DFT results

[transition-state theory on r²SCAN+rVV10] amorphous Al2O3 with 7.2 OH per nm², reaction Mo(NMe2)4 → Mo(NMe2)3* + NMe2* (with one of the surface's OH pulled off it and onto the Mo in the product's settled form, so that the unit has no bond to the surface; Mo(NMe2)4 = tetrakis(dimethylamido)molybdenum), 1.11 nm² cell, gas at 10 Pa (remark: this method missed its lab check on sticking probabilities; a higher saddle may lie on the way; a lower, reacted state exists; a structure isn't fully relaxed; crowded by its periodic images; one patch of a glass that a learned potential made; other bonds change too; the slab has a lower form; with estimated vibrations): log10 of the prefactor of the reaction from the adsorbed state in s⁻¹ at 250 °C = 12.6, lg(k/s⁻¹) for the reaction starting from the adsorbed state, 250 °C = -0.9
[HSE06 on r²SCAN+rVV10 geometries] antipolar HfO2, orthorhombic, SG 61 (Pbca), pinned to the (001) surface mesh of the polar phase at -2% biaxial strain, own lowest-energy film orientation (remark: not checked against measurements): energy relative to the polar o-phase (Pca2_1) film = -55.6 meV per formula unit
[r²SCAN+rVV10] NiAl(110) (clean surface), C atom (in C5O5W; bonded to O and W, and to Ni of the surface) of reacted W(CO)6 (split into C5O5W (on Al and Ni) and CO (on Ni)), coverage 1.08 × 10¹⁴ cm⁻² (remark: other products may be lower): r(C-O) = 1.23 angstrom, r(C-W) = 2.07 angstrom, interatomic distance of the C-Ni bond (adsorbate to substrate) = 1.94 angstrom, vertical position with respect to the top non-H surface atom prior to adsorption = 1.8 angstrom
[transition-state theory on RPBE//r²SCAN+rVV10] clean Si(001)-2×1, reaction SiH3CH3(g) → SiH2CH3* + H* (dissociative adsorption; SiH2CH3 goes to the C atom and H to the Si atom) at the two atoms of one dimer (bare Si and bare C), 2.36 nm² cell (remark: r2SCAN+rVV10 missed its lab check on barriers): log10 of the reaction rate per free site in s⁻¹ from the gas at 1 Torr and 400 °C = -0.8, log10 of the reaction rate per free site in s⁻¹ from the gas at 1 Torr and 600 °C = -0.2, log10 of the reaction rate per free site in s⁻¹ from the gas at 1 Torr and 800 °C = 0.3, log10 of the reaction rate per free site in s⁻¹ from the gas at 1 Torr and 1000 °C = 0.6
[r²SCAN molecular dynamics] β-Si3N4(0001) with 6.0 F and 6.0 NH per nm², recoil ejection of H from the surface, hydrogen at a depth of 0.45 Å from the slab's highest atom, attached through 1 H–N bond, recoiling perpendicularly outward, 0 K, 1.50 nm² cell (remark: not checked against measurements; from the kinematics of one elastic head-on hit from behind, so not a sputtering threshold): minimum incident He ion energy to reach the recoil threshold = 8.27 eV, minimum incident Ne ion energy to reach the recoil threshold = 29.3 eV, minimum incident Ar ion energy to reach the recoil threshold = 55.3 eV, minimum incident Kr ion energy to reach the recoil threshold = 113 eV, minimum incident Xe ion energy to reach the recoil threshold = 176 eV, min. e-beam energy for threshold recoil = 2.44 keV
[rev-vdW-DF2] HCOO* → HCO* + O* on Ir(211) (remark: this method missed its lab check): activation barrier relative to the adsorbed reactant = 1.34 eV
[transition-state theory on r²SCAN+rVV10 with PBEsol's prefactor] single Cu adatom at a close-packed step on Cu(100) with Ta in every other edge site (remark: this method missed its lab check on barriers; the slab's magnetism may be an artefact; the added element's arrangement is assumed): rate constant k(25 °C) per path for descent of the step by hopping = 33 s⁻¹, rate constant k(100 °C) per path for descent of the step by hopping = 5600 s⁻¹, rate constant k(250 °C) per path for descent of the step by hopping = 1.9e+06 s⁻¹, rate constant k(400 °C) per path for descent of the step by hopping = 4.9e+07 s⁻¹
[LAK on r²SCAN geometries] amorphous In-Ga-Zn-O (In:Ga:Zn = 5:1:3), O atom (bonded to 1 In, 1 Ga and 1 Zn; to 2 In, 1 Ga and 1 Zn without the defect; 3.17 Å from the defect) at interstitial H (charge -1; as a hydroxyl; nearest metals Ga at 2.4 Å, Ga at 2.6 Å, Zn at 2.6 Å, In at 2.7 Å and In at 2.8 Å) (remark: such values missed their lab check; a learned potential made the glass; it may ionize in a larger cell; metals trap two of the electrons, and in HSE06 such forms are almost never as stable as charge +1; includes a lasting rearrangement of the glass): ¹⁷O quadrupole coupling constant (C_Q) = 5.08 MHz